Calculated properties

formula, symmetry, system, theory, binding energy (BE) of one additional Ne atom [eV], excess volume of the cell with one added Ne atom over the pristine cell [Å3], change in total magnetization of the cell upon insertion of one Ne atom [μ_B]
V4C3, Cmmm, Ne_i, r²SCAN, -5.46, 11.1, 0.00